formula & symmetry & system & functional & remark & result \\
\hline
(101) tetragonal Y$_{2}$RhAl$_{4}$Ge$_{2}$ surface & I4/mmm & thickness t = 8.1 Å & r²SCAN & - & density of electronic states g(E) within roughly 0.2 eV on either side of the Fermi level 0.568 states/eV per atom \\
(100) tetragonal Ta$_{2}$AuAl surface & I4/mmm & thickness t = 7.8 Å & r²SCAN & - & density of electronic states g(E) within roughly 0.2 eV on either side of the Fermi level 0.672 states/eV per atom \\
Ni3Si4 & C2/m & (001) surface, 13.5 Å film & HISS & - & density of electronic states g(E) within roughly 0.2 eV on either side of the Fermi level 0.220 states/eV per atom \\
tetragonal BaSr$_{2}$Zn & P4/mmm & - & GGA-PBEsol & - & density of electronic states g(E) within roughly 0.2 eV on either side of the Fermi level 1.161 states/eV per atom; average electron speed at the Fermi level 3.095 10⁵ m/s; Hill shear modulus 11.13 GPa; isotropic Young's modulus in the Voigt–Reuss–Hill (VRH) scheme 27.00 GPa; single-crystal elastic constant C11 37.67 GPa; single-crystal elastic constant C12 2.51 GPa \\
Ta2Nb2CrN5 & I4mm & (110) surface, 8.6 Å film & r²SCAN & not the ground state & density of electronic states g(E) within roughly 0.2 eV on either side of the Fermi level 0.269 states/eV per atom; spin polarization near the Fermi level 4.87 %; maximum spin magnetic moment on a single atom 3.074 Bohr magnetons \\
V3Ru2Fe2 & - & (0001) film, about 12 Å thick (on the ordered crystal's own axes) & GAM & doubtful & density of electronic states g(E) within roughly 0.2 eV on either side of the Fermi level 0.987 states/eV per atom; spin polarization near the Fermi level -26.69 %; maximum spin magnetic moment on a single atom 2.513 Bohr magnetons \\
VNi$_{2}$Ge & - & thin (010)-oriented layer, ≈8-Å-thick layer with the outermost Ni substituted by Pd, indices in the ordered crystal's lattice basis & HSE & - & density of electronic states g(E) within roughly 0.2 eV on either side of the Fermi level 0.398 states/eV per atom \\
(010) monoclinic Hf$_{4}$Zr$_{2}$CN$_{5}$ surface & C2/m & thickness t = 14.5 Å & HSE & - & density of electronic states g(E) within roughly 0.2 eV on either side of the Fermi level 0.303 states/eV per atom \\
monoclinic ordered Zr$_{0.5}$Ti$_{0.5}$Sb & P2$_{1}$ & - & r²SCAN & - & density of electronic states g(E) within roughly 0.2 eV on either side of the Fermi level 0.470 states/eV per atom \\
(110) tetragonal FeRhPd surface & P4/nmm & thickness t = 7.6 Å & r²SCAN & - & density of electronic states g(E) within roughly 0.2 eV on either side of the Fermi level 0.880 states/eV per atom; spin polarization near the Fermi level -29.44 %; maximum spin magnetic moment on a single atom 3.383 Bohr magnetons \\
NiSi$_{2}$ & - & thin (311)-oriented layer, film thickness ~15 Å & HSE & - & density of electronic states g(E) within roughly 0.2 eV on either side of the Fermi level 0.155 states/eV per atom \\
(110) tetragonal FePtCu$_{2}$ surface & P4mm & thickness t = 3.8 Å & LDA & - & density of electronic states g(E) within roughly 0.2 eV on either side of the Fermi level 0.826 states/eV per atom; spin polarization near the Fermi level -53.63 %; maximum spin magnetic moment on a single atom 3.056 Bohr magnetons \\
CaLaPdAu & - & thin (110)-oriented layer, film thickness ~10 Å & GGA-PBEsol & - & density of electronic states g(E) within roughly 0.2 eV on either side of the Fermi level 0.809 states/eV per atom \\
(10$\bar{1}$0) hexagonal Au$_{3}$Cu surface & P6$_{3}$/mmc & thickness t = 9.7 Å & GGA-PBEsol & doubtful & density of electronic states g(E) within roughly 0.2 eV on either side of the Fermi level 0.309 states/eV per atom \\
(001) orthorhombic YVO$_{3}$ surface & Pnma & thickness t = 5.2 Å & GGA-PBEsol & - & density of electronic states g(E) within roughly 0.2 eV on either side of the Fermi level 0.522 states/eV per atom; spin polarization near the Fermi level 96.86 %; maximum spin magnetic moment on a single atom 1.436 Bohr magnetons \\
(11$\bar{2}$0) trigonal Nb$_{2}$Ru surface & P$\bar{3}$m1 & thickness t = 4.5 Å & HSE & - & density of electronic states g(E) within roughly 0.2 eV on either side of the Fermi level 0.852 states/eV per atom \\
(11$\bar{2}$0) hexagonal ScAgSn surface & P$\bar{6}$m2 & thickness t = 9.3 Å & vdW-DF2 & - & density of electronic states g(E) within roughly 0.2 eV on either side of the Fermi level 0.855 states/eV per atom \\
(101) tetragonal Zr$_{2}$Sn surface & I4/mcm & thickness t = 8.7 Å & HISS & - & density of electronic states g(E) within roughly 0.2 eV on either side of the Fermi level 0.488 states/eV per atom \\
(110) tetragonal Sc$_{3}$CoZn$_{2}$ surface & P4/mmm & thickness t = 6.8 Å & BEEF-vdW & - & density of electronic states g(E) within roughly 0.2 eV on either side of the Fermi level 0.985 states/eV per atom; maximum spin magnetic moment on a single atom 0.001 Bohr magnetons \\
(100) tetragonal LaIr$_{2}$SnSb surface & P4/nmm & thickness t = 8.8 Å & LDA & - & density of electronic states g(E) within roughly 0.2 eV on either side of the Fermi level 0.663 states/eV per atom \\
orthorhombic Cu$_{2}$GeSeTe$_{2}$ & Imm2 & - & SCAN+rVV10 & - & density of electronic states g(E) within roughly 0.2 eV on either side of the Fermi level 0.225 states/eV per atom \\
ordered W$_{0.5}$Mo$_{0.5}$ & - & thin (100)-oriented layer, ≈8 Å thick, Mo → Ta substitution at the outermost Mo sites & rev-vdW-DF2 & - & density of electronic states g(E) within roughly 0.2 eV on either side of the Fermi level 0.871 states/eV per atom \\
monoclinic Ag$_{2}$Te$_{2}$S & C2/m & - & LDA & - & density of electronic states g(E) within roughly 0.2 eV on either side of the Fermi level 0.425 states/eV per atom \\
(100) tetragonal MgY$_{2}$Cu$_{2}$ surface & P4/mbm & thickness t = 3.8 Å & HISS+SOC & doubtful & density of electronic states g(E) within roughly 0.2 eV on either side of the Fermi level 0.608 states/eV per atom \\